DFT results

BeNaF3 (C2/c)
functional: r2SCAN shifted to the HSE06 gap
threshold energy for direct absorption of 1 per micrometer: 9.68 eV
computed absorption onset energy minus bandgap: 0.14 eV
threshold energy for direct absorption of 10 per micrometer: 10.59 eV
direct optical absorption coefficient α at λ = 589 nm: 0.00 per μm
ideal PCE at 0.5 μm absorber thickness (direct transitions only): 0.0 %

ErTb2K3O6 (C2/m)
functional: r2SCAN shifted to the HSE06 gap
remark: 4f levels left out
threshold energy for direct absorption of 1 per micrometer: 5.73 eV
computed absorption onset energy minus bandgap: 0.21 eV
threshold energy for direct absorption of 10 per micrometer: 5.86 eV
direct optical absorption coefficient α at λ = 589 nm: 0.00 per μm
ideal PCE at 0.5 μm absorber thickness (direct transitions only): 0.0 %

Lu2NBr3 (C2/m)
functional: r2SCAN+rVV10 shifted to the HSE06 gap
threshold energy for direct absorption of 1 per micrometer: 3.61 eV
computed absorption onset energy minus bandgap: 0.72 eV
threshold energy for direct absorption of 10 per micrometer: 5.05 eV
direct optical absorption coefficient α at λ = 589 nm: 0.00 per μm
ideal PCE at 0.5 μm absorber thickness (direct transitions only): 1.1 %

HfK2Cl6 (P21/c)
functional: r2SCAN+rVV10 shifted to the HSE06 gap
threshold energy for direct absorption of 1 per micrometer: 5.70 eV
computed absorption onset energy minus bandgap: 0.10 eV
threshold energy for direct absorption of 10 per micrometer: 5.81 eV
direct optical absorption coefficient α at λ = 589 nm: 0.00 per μm
ideal PCE at 0.5 μm absorber thickness (direct transitions only): 0.0 %